## tetragonal Tl₂GeCl₄ (I4/mmm, #139)
r²SCAN with spin–orbit coupling results
r²SCAN energy gap with spin-orbit interaction: 1.42 eV

## orthorhombic Y₅O₄F₇ (Aea2, #41)
r²SCAN with spin–orbit coupling results
r²SCAN energy gap with spin-orbit interaction: 5.94 eV

## monoclinic Tl₂HfI₄Br₂ (C2/m, #12)
r²SCAN with spin–orbit coupling results
r²SCAN energy gap with spin-orbit interaction: 2.25 eV

## La3ScAl2O9 (P-3m1)
r²SCAN with spin–orbit coupling results
r²SCAN energy gap with spin-orbit interaction: 3.77 eV

## RaSr2As2 (P-3m1)
r²SCAN with spin–orbit coupling results
r²SCAN energy gap with spin-orbit interaction: 1.74 eV

## triclinic C₁₆H₁₅AgClN₃ (P1̄, #2)
r²SCAN with spin–orbit coupling results
r²SCAN energy gap with spin-orbit interaction: 2.61 eV

## LaTiTaO6 (Pna21)
r²SCAN with spin–orbit coupling results
r²SCAN energy gap with spin-orbit interaction: 3.45 eV

## rhombohedral HgInSCl (R3m, #160)
r²SCAN with spin–orbit coupling results
r²SCAN energy gap with spin-orbit interaction: 1.30 eV